DFT results

r2SCAN meta-GGA predicts that CaMgAg6 [P4/mmm] has an E_form of -0.11 eV atom⁻¹.

r2SCAN meta-GGA predicts that ZrV2H6 [I4/mmm] has a maximum phonon frequency ω_max at the Gamma point (no NAC) of 1324 cm⁻¹, a lowest optical phonon frequency of 154 cm⁻¹ and a ν(H) for oscillation in unison with its own images of 1170 cm⁻¹.

r2SCAN meta-GGA gives Pb3Ga4O6(PO4)2 [P321] an atomic volume of 13.3 A^3/atom.

a learned potential, at 300 K with vibrations, on a structure that the potential relaxed and DFT didn't predicts that Zr5Si3C [P6_3/mcm] has a MLIP atomic volume at room temperature with phonon contributions of 17.10 A^3/atom.

r2SCAN+rVV10 gives LuHf2Ru3Si3 [Amm2] a max. eigenvalue of the ωp tensor of 6.25 eV and a plasma frequency anisotropy (ωp,max − ωp,min) of 4.81 eV.

r2SCAN+rVV10 predicts that ZnAl3HfN5 [R3m] has a magnetic moment per atom of 0.00 Bohr magnetons per atom.

r2SCAN+rVV10 gives NaMgBi [Pnma] an E_form of -0.51 eV atom⁻¹.

r2SCAN+rVV10 predicts that Li2BeF4 (FLiBe) [Pnma] (remark: without LO-TO splitting) has a highest Γ-point phonon frequency of 919 cm⁻¹.

r2SCAN+D4 predicts that SiAsCl2 [C2/m] has a calculated density of 2.74 g/cm3 and a decomposition energy ΔEd (compound minus competing phases) of 51 meV per atom.

r2SCAN+rVV10 gives YSeCl [Pmmn] an effective mass of electrons of 1.22 m0.

r2SCAN+rVV10 predicts that ZrTaO3(BO3) [R3] has a calculated Eg of 4.43 eV.

r2SCAN+rVV10 predicts that Ba3H2Cl4 [P2_1/m] has a calculated density of 3.81 g/cm3 and a cohesive energy of 4.02 eV atom⁻¹.

r2SCAN+D4 predicts that Li2BiSeBr3 [P3m1] has a magnetic moment per atom of 0.00 Bohr magnetons per atom.

r2SCAN+rVV10 gives Ba2ZnSe3 [Cmc2_1] a calculated minimum direct energy gap of 1.92 eV.

r2SCAN+rVV10 predicts that HfSe3 [P21/m] has a calculated density of 7.30 g/cm3, a decomposition energy ΔEd (compound minus competing phases) of -14 meV per atom and a cohesive energy of 4.87 eV atom⁻¹.

r2SCAN meta-GGA gives ThPt2Be2 [I4/mmm] an atomic volume of 16.0 A^3/atom.